Computed values

compound; system; method; remark; result
octafluorocyclobutane adsorbed on TiN(111), with a full layer of NH in the places of the next N; coverage 1.08 per nm², intact; r2SCAN+rVV10; an idealized termination; closest-contact distance between adsorbate F and surface H atoms not bonded to each other 2.43 Å
SF6 on 1 ML CH3-capped Si(111) (one CH3 atop each top Si); coverage 0.87 per nm², intact; r2SCAN+rVV10; -; "closest-contact distance between adsorbate F and surface H atoms not bonded to each other 2.70 Å; largest Δr(S–F) upon adsorption 0.002 Å"
hexafluorobutadiene adsorbed on amorphous Si3N4 with 4.3 NH2 and 4.3 NH per nm²; coverage 0.86 per nm², intact; r2SCAN+rVV10; "one small patch, and a learned potential made the glass; the surface is metastable, as it has a lower form; at best metastable, as a reacted form is lower in r2SCAN+rVV10"; closest-contact distance between adsorbate F and surface H atoms not bonded to each other 2.30 Å